Crystal; Symmetry; System; Method; Remark; Result
SiO₂(101) surface (α-cristobalite) bearing 4.9 OH/nm² as single silanols; -; "reaction O-SiMe3* + MoO2Cl2 → O-MoO2Cl* + SiMe3Cl (inhibitor's displacement; following O-H* + SiMe3(NMe2) → O-SiMe3* + HNMe2; the grafted Si is bonded to one O of the surface), 1.63 nm² cell"; transition-state theory on ωB97M-V//r2SCAN+rVV10; not checked against measurements; "log10 of the gas-surface reaction rate in s⁻¹ per free site at a reactant gas pressure of 1 Torr and 100 °C -19.2; log10 of the gas-surface reaction rate in s⁻¹ per free site at a reactant gas pressure of 1 Torr and 200 °C -15.4; log10 of the gas-surface reaction rate in s⁻¹ per free site at a reactant gas pressure of 1 Torr and 300 °C -12.9; log10 of the gas-surface reaction rate in s⁻¹ per free site at a reactant gas pressure of 1 Torr and 400 °C -11.2; log10 k_ads→TS (k in s⁻¹) at 100 °C -15.3; log10 k_ads→TS (k in s⁻¹) at 200 °C -9.7"
non-crystalline InGaZnO₄; -; "Zn atom (bonded to 5 O; 3.84 Å from the defect) at an O vacancy (charge +2; the missing O was bonded to 3 In and 1 Ga; nearest metals Ga at 2.1 Å, In at 2.3 Å, In at 2.4 Å, In at 2.5 Å and Zn at 3.1 Å)"; r2SCAN meta-GGA; "not checked against measurements; a learned potential made the glass; includes a lasting rearrangement of the glass; without the cell's charged background, about 0.2 eV higher per unit of positive charge; with the core hole its sign may differ"; "initial-state Zn 1s core-level binding energy shift relative to the Zn average in the defect-free film -0.55 eV; initial-state zinc 1s core-electron binding energy minus that of the same atom without the defect -0.11 eV"
wurtzite gallium nitride; P6₃mc, hexagonal; H–F complex (Hᵢ–Fᵢ), charge +1, spin 1/2, about C1 symmetry, nucleus: N with 1 H at 1.02 Å and 2 Ga at 1.89 to 1.90 Å, with the most spin; DD-PBE0 on HSE06 geometries; a lower, rearranged state exists; "isotropic ¹⁴N hfcc 32.9 MHz; ¹⁴N anisotropic hyperfine constant b (A∥ = a + 2b) 40.3 MHz; ¹⁴N NQCC 2.84 MHz; atomic spin population (Voronoi partitioning) 0.715 electrons"
AlClI₃(ads) → AlI₃(ads) + Cl(ads) on Al-terminated γ-TiAl(110); -; -; harmonic transition-state theory on rev-vdW-DF2; "this method missed its lab check on barriers; a bond is so stretched that an adsorbate may be little more than its pieces; the saddle has no imaginary mode on a rigid slab; a reactant or product has no intact minimum; further bonds break past the saddle"; "log10 of the forward rate coefficient in s⁻¹ at 200 °C 11.8; log10 of the forward rate coefficient in s⁻¹ at 300 °C 11.8; log10 of the forward rate coefficient in s⁻¹ at 400 °C 11.9"
amorphous In-Ga-Zn oxide (In:Ga:Zn = 3:1:2); -; "Zn atom (bonded to 5 O; 3.50 Å from the defect) at an O vacancy holding one H (charge -1; as H on metal; the missing O was bonded to 2 In and 1 Ga; nearest metals In at 2.0 Å, In at 2.3 Å, Ga at 2.4 Å, Ga at 3.0 Å and Zn at 3.5 Å)"; LAK on r2SCAN geometries; "such values missed their lab check; a learned potential made the glass; metals trap two of the electrons, and in HSE06 such forms are almost never as stable as charge +1"; ⁶⁷Zn quadrupole coupling C_Q (eQV_zz/h) 18.5 MHz
bixbyite indium(III) oxide; Ia3̄, cubic; Al replacing In, in its lowest form at each charge; HSE06 hybrid DFT; not checked against measurements; "lowest eigenvalue of the elastic dipole tensor in charge state 0 (positive for lattice expansion) -13.4 eV; median of the three elastic dipole tensor eigenvalues for the defect with charge 0 (positive when the crystal tends to expand) -13.4 eV; largest principal value of the elastic dipole tensor in charge state 0 (positive for lattice expansion) -11.0 eV"
a-In–Ga–Zn–O with cation ratio In:Ga:Zn = 1:3:2; -; "O atom (of a hydroxyl; neighbours Zn at 1.97 Å (which has 4 O), In at 2.11 Å (6 O); H at 0.984 Å; 0.98 Å from the defect) at interstitial H (charge +1; as a hydroxyl; nearest metals Zn at 2.5 Å, In at 2.7 Å, Zn at 2.8 Å, Ga at 3.0 Å and Zn at 3.0 Å)"; LAK ΔSCF on r2SCAN geometries; "a learned potential made the glass; without the cell's charged background, about 0.2 eV higher per unit of positive charge"; oxygen 1s core-level binding energy minus its mean value in the film without defects 1.26 eV
one Sb atom on free-standing monolayer 1H-MoS2 with a 21.8° tilt boundary of pentagons and heptagons, with Mo-Mo bonds; -; where it lands, in a periodic sheet of 120 atoms; HSE06+rVV10 on r2SCAN+rVV10 geometries; the cell has a second, opposite boundary; "ε_HOMO relative to E_vac on the atom's side -5.68 eV; lowest unoccupied eigenvalue aligned to the electrostatic vacuum potential on the atom's side -4.94 eV"
gaseous SnMe2I2; -; name: diiododimethyltin; B2GP-PLYP-D3(BJ)//ωB97X-D3(BJ); "not checked against measurements; probably a little low, as the bonds to iodine come out too short"; first VDE of the corresponding monoanion 2.58 eV
decomposition of surface-bound CH₂NH₂ to surface-bound CH₂NH and hydrogen adatom on Ir(111); -; -; r2SCAN+rVV10//rev-vdW-DF2; the same calculation in rev-vdW-DF2 missed its lab check; activation barrier relative to the adsorbed reactant 1.35 eV
Sn-O scission by HF(aq) in Sn(CH₃)(OH)₂-OSn(OH)₂CH₃ (Sn-oxo resist cluster model); -; 3 further explicit waters, etchant at 1 mol/L, a path on which the metal first binds the new group; ωB97M-V/SMD//B3LYP-D4; "this method missed its lab check; includes the metal's uptake of water; the metal may hold too few waters; forms with a further bridge, which can be much lower, were left out"; "electronic energy of the third intermediate relative to the separated reactants (with the bond whole and a new group other than water on the metal) -85.9 kJ/mol; electronic energy change from the isolated reactants to the product complex -97.5 kJ/mol"
the reaction CH3CH* → CH3* + CH* on Si-terminated TaSi2(10-12); -; -; RPBE//rev-vdW-DF2; not checked against measurements; reaction energy at infinite separation of the adsorbed species -0.29 eV
a-HfO₂/a-In₃GaZn₂O₈ stack; -; "O vacancy (charge +2; 1.6 Å into the amorphous In3GaZn2O8 from the interface; nearest its centre are Zn at 2.2 Å, O at 2.2 Å and O at 2.3 Å) in a stack"; PBEsol on HSE06 geometries; "atoms' shifts narrowly missed their lab check; one small model of the interface; includes a wider rearrangement of the stack"; "initial-state In 3d binding energy shift due to the defect, for a single atom 3.2 Å from the defect centre 0.21 eV; initial-state O 1s binding energy shift due to the defect, for a single atom 3.2 Å from the defect centre 0.24 eV; initial-state O 1s binding energy shift due to the defect, for a single atom 3.4 Å from the defect centre 0.19 eV; initial-state O 1s binding energy shift due to the defect, for a single atom 3.6 Å from the defect centre 0.34 eV; initial-state Hf 4f binding energy shift due to the defect, for a single atom 3.7 Å from the defect centre 0.30 eV"
the reaction cyclo[C(C(C)(CH3))CCC(CH)CHCH]* → cyclo[C(C(C)(CH3))CCC(C)CHCH]* + H* on Ru(0001); -; -; r2SCAN+rVV10//rev-vdW-DF2; the same calculation in rev-vdW-DF2 missed its lab check; activation barrier relative to the adsorbed reactant 0.53 eV
the gas-phase dissociation SiF3(OMe)⁻ → SiF3 + OCH3⁻; -; -; ωB97M-V//ωB97X-D3(BJ); "not checked against measurements; the ion is at best metastable"; reaction energy for dissociation at 0 K 3.16 eV
diamond cubic Si; Fd-3m; interstitial Tc, charge -1, spin 1, about Td symmetry, nucleus: Tc with 10 Si at 2.44 to 2.72 Å, part of the defect and with the most spin; HSE06 hybrid DFT; sensitive to the k-mesh; "atomic spin population (Voronoi partitioning) 0.971 electrons; site-projected net spin of s character (PAW sphere) 0.004 electrons; integrated p spin density inside the atomic PAW sphere 0.002 electrons; d contribution to the site's PAW-sphere spin magnetisation 0.864 electrons"
Hf₀.₅Zr₀.₅O₂ on SiO₂/Si(001); -; "O atom (bonded to 2 Si at 1.62 Å with an angle of 146°; 2.5 Å into the amorphous SiO2 from the Si/SiO2 interface at the channel's upper face) in a stack"; HSE06 ΔSCF; "atoms' shifts narrowly missed their lab check; one small model of the interface"; O 1s core-level shift (CLS) from the average BE inside the amorphous SiO₂ covering the channel's upper face -0.03 eV
dissociation of Mo(HCl)(NH)Cl₃* into Mo(NH)Cl₃* and HCl* on Mo/N-terminated β-Mo₂N(001); -; -; r2SCAN+rVV10//rev-vdW-DF2; "this method puts whole depositions too far uphill; the program warned about an electronic state"; reaction energy at infinite separation of the adsorbed species -0.01 eV
amorphous HfO2 with 6.7 OH per nm²; -; Ta atom (bonded to 5 Cl, and to O of the surface) of intact adsorbed TaCl5, coverage 0.84 per nm²; PBEsol ΔSCF on r2SCAN+rVV10 geometries; "not checked against measurements; one small patch, and a learned potential made the glass; a bond of the surface opens; less sure for a transition metal in a compound"; Ta 4f7/2 CLS relative to Ta coordinated to 5 Cl in an isolated TaCl₅ molecule -2.70 eV
a-In–Ga–Zn–O with cation ratio In:Ga:Zn = 1:1:2; -; "Ga atom (bonded to 4 O; 3.82 Å from the defect) at interstitial H (charge +1; as a hydroxyl; nearest metals Zn at 2.6 Å, In at 2.6 Å, In at 2.8 Å, Zn at 2.8 Å and Ga at 3.0 Å)"; LAK on r2SCAN geometries; "such values missed their lab check; a learned potential made the glass; the sign means little, as η is near 1"; ⁷¹Ga C_Q -15.1 MHz
S phase (Al₂CuMg); -; r2SCAN structure, axes a < c < b; r2SCAN + Boltzmann transport with a constant mean free path; this method missed its lab check; "effective carrier density derived from the magnitude of the averaged Hall coefficient at 295 K 2.05 ×10²² cm⁻³; 295 K Hall mobility per nm of MFP 2.51 cm² V⁻¹ s⁻¹"
gaseous In(OSiH3); -; name: (siloxo)indium; binary-encounter-Bethe (BEB) theory on Hartree-Fock orbitals with an ωB97M-V threshold; not checked against measurements; "total electron-impact ionization cross section at 70 eV 9.43 Å²; total electron-impact ionization cross section at 100 eV 9.21 Å²; total electron-impact ionization cross section at 200 eV 7.47 Å²; total electron-impact ionization cross section at 500 eV 4.54 Å²; total electron-impact ionization cross section at 1000 eV 2.80 Å²"
wet-chemical oxidation by aqueous HO₂⁻ of the Ge-H bond in GeH(GeH₃)₂-H (cluster model for germanium); -; 1 further explicit water, etchant at 1 mol/L, one-step oxidation; ωB97M-V/C-PCM//B3LYP-D4; "this method missed its lab check; the change with temperature is unreliable; probably too high, as this functional overestimates saddles with a long O-O bond; with so few waters the separated reactants lie too high, so the etchant seems too reactive; ωB97M-V's barriers for Ge and SiGe are far above those from measured etch rates"; lg(k/s⁻¹) per bond from Eyring theory at 80 °C and c(etchant) = 1 mol/L -7.6
single oxygen vacancy with an added SH unit near the amorphous HfO₂/amorphous In₂O₃ heterointerface; -; 0.6 Å into the amorphous In2O3 from interface 1; HISS; "one site in one model; the glass itself may hold the carrier; the passivant doesn't stay bonded at the defect; includes a wider rearrangement of the stack; the same calculation in HSE06 missed its lab check"; (+3/+1) charge transition level above the VBM of amorphous In₂O₃ 2.29 eV
wurtzite ZnO doped with Al (8.33% of cation sites), charge-compensated by cation vacancies (4.17% of cation sites); -; stress-free, one quasi-random Zn42Al4O48 cell; GGA-PBEsol; not checked against measurements; open-circuit longitudinal sound velocity along the c axis 6.24 km/s
bare Mo(110) slab; -; "tetrakis(dimethylamido)molybdenum adsorbed on a full inhibitor layer of butanethiol (bound by BuSH → C4H9S* + ½ H2; 5.9 per nm²), 1.54 nm² cell, gas at 10 Pa"; transition-state theory on optB88-vdW//r2SCAN+rVV10; "not checked against measurements; with estimated vibrations"; log10(θ) at adsorption-desorption equilibrium for the intact molecule, 250 °C, reactions ignored -9.3
amorphous ternary oxide containing indium and zinc in a mole ratio of 1 to 1; -; "In atom (neighbours O at 2.00, 2.11, 2.20 and 2.23 Å; H at 1.84 Å; nearest metal Zn at 3.17 Å; 1.84 Å from the defect) at an O vacancy holding two H (charge +2; as one H on metal and a hydroxyl; the missing O was bonded to 4 In; nearest metals In at 1.9 Å, In at 2.2 Å, In at 2.3 Å, In at 2.3 Å and Zn at 3.5 Å)"; HSE06 ΔSCF on r2SCAN geometries; "not checked against measurements; a learned potential made the glass; without the cell's charged background, about 0.2 eV higher per unit of positive charge"; indium 3d core-level binding energy minus its mean value in the film without defects 0.34 eV
the reaction CH3CH2OH* → CH2CH2OH* + H* on Cu(111); -; -; RPBE//rev-vdW-DF2; -; E_TS relative to the gas-phase reactant 1.92 eV
an O vacancy in a stack of amorphous ZrO2 between TiN(001) electrodes; -; 2.3 Å from the electrode's outer plane at interface 2, at a site bonded to 1 Ti + 3 Zr, 8.6×10¹³ per cm²; HSE06 hybrid DFT; "one site in one model; the defect moves or rebonds away from this site; another form of the defect shifts it differently; includes a wider rearrangement of the stack; the oxide holds a little charge at the Fermi level; only its sign was checked against measurements"; electron injection barrier shift (positive = EWF increase) -0.55 eV
cleavage of the Mo(CO)₄–H₂O bond in gas-phase Mo(CO)₄(OH₂); -; -; PBE0-D3(BJ)//ωB97X-D3(BJ); not checked against measurements; bond strength (BDE, 0 K) 0.90 eV
gas-phase reaction InCl2(NEtMe) → InCl2 + NEtMe; -; -; a collision-limit estimate on r2SCAN-D4//PBE0-D3(BJ); not checked against measurements; "log10 k_∞ (s⁻¹), upper bound, 200 °C -2.9; log10 k_∞ (s⁻¹), upper bound, 300 °C 1.1; log10 k_∞ (s⁻¹), upper bound, 400 °C 3.8"
OH⁻ attack on a GeCl₃-OGeH₃ cluster representing GeO₂ with Ge–O bond rupture in aqueous medium; -; 3 further explicit waters, etchant at 1 mol/L, associative path; ωB97M-V/C-PCM//B3LYP-D4; this method missed its lab check; "ΔG‡ at 25 °C (maximum rise in G from the reactants or any prior minimum) 45.1 kJ/mol; lg(k/s⁻¹) per bond from Eyring theory at 25 °C and c(etchant) = 1 mol/L 4.9"